Computed values

C12H20N2O5 [P-1] by r²SCAN+rVV10 => electrons per atom (filled shells, C 2p) 2.7, band centre from the valence band top (filled shells, C 2p) -5.48 eV, electrons per atom (filled shells, H 1s) 0.6, band centre from the valence band top (filled shells, H 1s) -5.90 eV, electrons per atom (filled shells, O 2p) 4.8, band centre from the valence band top (filled shells, O 2p) -3.92 eV
Cs2RuO2F4 [C2/m] by r2SCAN => electron density of states mass 12 m_e, effective density of conduction states at 300 K 1.1e+21 per cm³, distance to the next conduction band 0.03 eV, hole mass 34 m_e, hole density of states mass 30 m_e, effective density of valence states at 300 K 4.2e+21 per cm³
OsBiPbO6 [P-31c] by r2SCAN => nearest neighbours (Os–O) 1.90 Å, nearest neighbours (Bi–O) 2.27 Å, nearest neighbours (Pb–O) 2.51 Å
AgYS2 [P-421m] by r2SCAN => energy above hull 0.0 meV/atom, cohesive energy 4.79 eV/atom, density 4.94 g/cm³